Simulation summary

monoclinic EuBiO5N [Cm, no. 8] was studied in r²SCAN, where its ωp equals 0.25 eV, its Fermi-surface rms average of vF equals 0.27 ×10⁵ m/s, its interconnect figure of merit ρλ equals 270 ×10⁻¹⁶ Ω m², its minimum plasma frequency equals 0.22 eV, its ħω_p (max) equals 0.30 eV and its resistivity–mean free path product along the best axis equals 226 ×10⁻¹⁶ Ω m².